Within r²SCAN, an O atom (bonded to 2 In and 2 Zn; 3.47 Å from the defect) at an O vacancy (charge +2; the missing O was bonded to 2 Ga and 1 Zn; nearest metals Ga at 1.9 Å, Zn at 1.9 Å, Ga at 2.0 Å, Zn at 3.2 Å and Zn at 3.3 Å) in a-InGaZnO$_{4}$ (cooling rate 3 K/ps) (remark: such values missed their lab check; a learned potential made the glass) is found to have a quadrupole coupling C_Q of ¹⁷O of -2.39 MHz and a field-gradient asymmetry η of 0.31.
the gas-phase dissociative ionization e⁻ + GeH2(C2H4) → GeH2 + C2H4⁺ + 2 e⁻ was studied in ωB97M-V//ωB97X-D3(BJ) (remark: not checked against measurements), where its thermochemical threshold energy at 0 K equals 10.90 eV.
the step from cyclo[C(C)CHCHC(CC)CHCH]* and O* (initial state) to cyclo[C(C)CCHC(CC)CHCH]* and OH* (final state) on the Ru(0001) facet was studied in rev-vdW-DF2 (remark: not checked against measurements), where its reaction energy (each species adsorbed separately) equals 1.12 eV.
Within harmonic transition-state theory on RPBE//rev-vdW-DF2, CH$_{3}$C(O)$_{2}$CHC(C)O* dissociation to CH$_{3}$C(O)$_{2}$CC(C)O* + H* at the (110) surface of molybdenum is found to have a log10 of the forward rate constant in s⁻¹ (200 °C) of 0.1, a log10 of the forward rate constant in s⁻¹ (300 °C) of 2.4, a log10 of the forward rate constant in s⁻¹ (400 °C) of 4.1 and a log10 of the backward rate constant in s⁻¹ (300 °C, per site at unit coverages) of 2.9.
The reaction OH* + EtSH → SEt* + H2O (surface group's replacement) on amorphous SiO2 with 4.1 OH per nm² (1.45 nm² cell) was studied in RPBE//r2SCAN+rVV10 (remark: not checked against measurements; one patch of a glass that a learned potential made), where its adsorption energy before reaction (negative if bound) equals -0.13 eV, its reaction energy (from the separated reactants to the separated products) equals 0.70 eV, its reaction energy (from the separated reactants to the separated products, at the best site found) equals 0.55 eV, its reaction energy (from the separated reactants to the adsorbed products, before desorption) equals 0.69 eV and its desorption energy of the gaseous product equals 0.02 eV.
Within HISS, Br incorporated on the O sublattice (Br$_{\mathrm{O}}$) in baddeleyite-type hafnia (3-coordinate O site, mean O–Hf bond length 2.08 Å, spin-only moments 0 μB (charge +3) and 1 μB (charge +2)) (remark: it has rearranged away from the named sites; a lower electronic state was found; one charge is never the lowest (negative U); such values missed their lab check) is found to have a relaxation energy (charge +3, from the geometry of charge +2) of 2.51 eV, a Huang Rhys factor (charge +3, from the geometry of charge +2) of 85, an effective phonon energy (charge +3, along the +3/+2 configuration coordinate) of 27 meV, a relaxation energy (charge +2, from the geometry of charge +3) of 3.33 eV, a Huang Rhys factor (charge +2, from the geometry of charge +3) of 140 and an effective phonon energy (charge +2, along the +3/+2 configuration coordinate) of 22 meV.
Within ωB97M-V//ωB97X-D3(BJ), gas-phase fragmentation of the Ru(C$_{2}$H$_{4}$)(CO)$_{2}$⁻ anion to Ru(CO)$_{2}$⁻ and neutral C$_{2}$H$_{4}$ (remark: not checked against measurements) is found to have a dissociation energy at 0 K of 1.84 eV.
Within PBEsol, randomly placed Al atoms on W sites in cubic tungsten (W) [Im$\bar{3}$m] (defect-to-lattice-site ratio 12.0:100) is found to have a shortest distance from Al to the nearest Al of 2.71 Å, a shortest distance from Al to the nearest W of 2.69 Å and a shortest distance from W to the nearest W of 2.62 Å.